DFT results

When tetragonal ordered TiGa0.2Al0.8 in P4/mmm, tetragonal is calculated with r²SCAN, the root mean square Fermi speed is 0.44 ×10⁶ m/s, the coupling weighted logarithmic mean phonon energy is 23 meV, the coupling weighted root mean square phonon energy is 26 meV, the lambda times mean square phonon energy is 260 meV², the phonon energy below which half of lambda lies is 23 meV and the highest phonon energy is 42 meV.
When body-centered cubic vanadium is calculated with r²SCAN, the root mean square Fermi speed is 0.46 ×10⁶ m/s, the coupling weighted logarithmic mean phonon energy is 15 meV, the coupling weighted root mean square phonon energy is 20 meV, the lambda times mean square phonon energy is 700 meV², the phonon energy below which half of lambda lies is 20 meV and the highest phonon energy is 34 meV.
We ran r²SCAN on cubic Ge6Ru7Sc4 in Im-3m, cubic and found that its root mean square Fermi speed is 0.23 ×10⁶ m/s, its coupling weighted logarithmic mean phonon energy is 17 meV, its coupling weighted root mean square phonon energy is 19 meV, its lambda times mean square phonon energy is 130 meV², its phonon energy below which half of lambda lies is 17 meV and its highest phonon energy is 37 meV.
When fluorite-type cobalt disilicide in Fm-3m, cubic is calculated with r²SCAN, the root mean square Fermi speed is 0.80 ×10⁶ m/s, the coupling weighted logarithmic mean phonon energy is 27 meV, the coupling weighted root mean square phonon energy is 34 meV, the lambda times mean square phonon energy is 440 meV², the phonon energy below which half of lambda lies is 33 meV and the highest phonon energy is 49 meV.